GGA-PBEsol predicts that a free-standing 2D crystal of TiSn$_{2}$Se$_{6}$ has an average DOS within approximately ±0.2 eV of the Fermi level of 0.244 states/eV per atom.